Simulation summary

formula	system	theory	remark	result
isolated Sn⁰–La⁰ atom pair	lowest-energy state found, with respect to the isolated atoms	scalar-relativistic MP2	not checked against measurements; less sure, as one determinant describes the pair poorly	interaction energy (1.8 Å apart) 14.04 eV; interaction energy (2 Å apart) 5.244 eV
isolated O⁰–Cr⁰ atom pair	lowest-energy state found, with respect to the isolated atoms	scalar-relativistic Hartree-Fock	not checked against measurements	interaction energy (0.125 Å apart) 9519.0 eV; interaction energy (0.15 Å apart) 6937.5 eV; interaction energy (0.2 Å apart) 3979.9 eV; interaction energy (0.25 Å apart) 2464.1 eV; interaction energy (0.3 Å apart) 1628.9 eV; interaction energy (0.35 Å apart) 1137.1 eV